DFT results

* Ba2GdPaO6 (space group C2/m): r²SCAN VBM offset between the two spin channels 0.27 eV, width of the fully spin-polarized energy window above the CBM 0.01 eV